Q: What does HSE give for Bi4Si3O12 (I-43d)?
A: The heat of formation is -2.04 eV atom⁻¹.

Q: What does r²SCAN give for the (010) surface of Mg2Nb5Ir5Zn3Sb2 (Imm2) (remark: may be polar)?
A: The surface formation energy is 1.69 J/m².

Q: What does r²SCAN give for La₄Pd₃O₁₀ (C2/m)?
A: The maximum local magnetic moment is 0.36 μB, the saturation magnetization is 0.05 T, the abs((N_↑ − N_↓)/(N_↑ + N_↓)) at EF is 72 % and the energy of the lowest non-ferromagnetic order relative to the ferromagnetic state is 74 meV per magnetic atom.

Task: estimate the r²SCAN result for GaTeI (P2₁/c).
Answer: magnetic moment per atom 0.00 μ_B/atom

Task: estimate the HSE result for CuBe₄BTe₆ (C222).
Answer: computed Eg 2.02 eV

Task: estimate the r²SCAN result for Sc₂WN₄ (Fd3̄m).
Answer: volumetric mass density 6.43 g cm⁻³, decomposition energy ΔEd (compound minus competing phases) 38 meV atom⁻¹ and cohesive energy (E_coh) 6.43 eV atom⁻¹

Q: What does r²SCAN+rVV10 give for the (121) surface of La₂ReO₅ (I4/m)?
A: The surface formation energy is 1.02 J/m².

Task: estimate the G0W0 from r²SCAN (with r²SCAN's spin-orbit coupling added) result for ThSe₂ (thorium diselenide) (P3̄m1).
Answer: minimum vertical band gap from one-shot GW with spin-orbit coupling 3.67 eV and computed energy of the minimum direct gap above Eg in G₀W₀ with SO coupling 0.35 eV

Task: estimate the GGA-PBEsol result for ZrTiGeSi3 (C2).
Answer: shear modulus 102 GPa and tensile modulus 247 GPa

Q: What does RPBE give for YMgAu₂Sn₂ (P4̄m2) (slab: large) (remark: +0.46 eV on another face)?
A: The energy of adsorption of H minus that of CO using the Hammer–Hansen–Nørskov revised PBE (RPBE) functional is 0.92 eV.

Task: estimate the r²SCAN result for the (110) surface of Cs2Pb2O3 (Pnma) (remark: a learned potential puts a cut that couldn't be used 0.05 J/m² lower).
Answer: ionization potential (semilocal DFT) 3.66 eV and electron affinity Eea calculated with a semilocal XC functional 0.87 eV

Task: estimate the r²SCAN result for BaCdO2 (P3121).
Answer: volumetric mass density 5.97 g cm⁻³, decomposition energy ΔEd (compound minus competing phases) 65 meV atom⁻¹ and cohesive energy (E_coh) 4.19 eV atom⁻¹

Task: estimate the HSE result for CeSc₆In₉(BO₃)₁₆ (R3̄).
Answer: computed band gap including spin-orbit coupling 3.04 eV, volumetric mass density 4.72 g cm⁻³ and decomposition energy ΔEd (compound minus competing phases) 9 meV atom⁻¹

Task: estimate the G0W0 from r²SCAN result for BiAlSnO₆ (P4₂nm).
Answer: bandgap calculated with G0W0 2.37 eV

Q: What does r²SCAN give for Co₂ZnSb (P3̄m1)?
A: The magnetic moment per atom is 0.00 μ_B/atom.

Q: What does r²SCAN+rVV10 give for Ag₂PbHgTe₄ (R3̄m)?
A: The magnetic moment per atom is 0.00 μ_B/atom.